We ran MACE-MPA-0 (machine-learned potential) on Sr$_4$Cd$_2$BiSb$_3$ (space group Cm) and found that its Hill shear modulus is 15.27 GPa, its VRH-averaged elastic modulus E is 38.46 GPa, its maximum zone-centre phonon frequency ω$_{max}$ of the modelled cell is 140.3 cm-1, its energy relative to the composition-weighted average of Sr$_2$CdSb$_2$ and Sr$_2$CdBi$_2$ in their Cmc21 forms is -0.154 meV/atom, its Hill-averaged Poisson ratio is 0.260 and its longitudinal wave speed c$_L$ in a polycrystal is 2.901 km/s.
When the (100) Sc$_2$Ni$_2$Si surface (space group Immm) (film 7.8 angstroms in thickness) is calculated with r²SCAN+rVV10, the surface energy is 2.05 J/m2.
When a Ta-for-Zn substitution (TaZn) in ZnO (space group F-43m) (substitution level 1/16) is calculated with GGA-PBEsol, the calculated widest DOS gap near the Fermi level E$_F$ is 0.572 eV and the calculated HOMO-LUMO gap is 0.000 eV. Experimentally, undoped ZnO (zinc blende, F-43m) has a band gap of 3.27 eV.
We ran HSE on the (100) surface of LaNi2SnP (space group P4/nmm) (4.3 Å film) and found that its work function is 3.90 eV.
When Mg$_2$HgZnTe$_4$ (space group P3m1) is calculated with PET-MAD-S 1.6 (machine-learned potential), the average volume per atom is 32.9 Å³ per atom.
When Cs$_2$Fe$_2$TeI$_7$ (space group P1) (middle impurity pair) is calculated with TASK (remark: not the ground state; doubtful: the run may have ended in a false, metastable or unconverged electronic or spin state), the total magnetization of the cell is 20 Bohr magnetons and the maximum site-projected spin moment is 3.857 Bohr magnetons.
When a Fe-for-Co substitution (Fe$_\text{Co}$) (site 1 of 4) in V$_2$MnCo$_9$ (space group P4/mmm) (Fe doping level: 5.56%) is calculated with r²SCAN (remark: doubtful), the electronic density of states near the Fermi level (within about 0.4 eV) is 0.878 states/eV per atom, the degree of spin polarisation around E$_F$ is -53.28 %, the total magnetization of the cell is 24.42 Bohr magnetons and the maximum site-projected spin moment is 3.030 Bohr magnetons.
When a neutral missing P atom (VP) (site 3 of 4) in InGa$_6$P$_7$ (space group Imm2) (28-atom supercell, referenced to the pure elements) is calculated with r²SCAN, the formation enthalpy is 3.18 eV.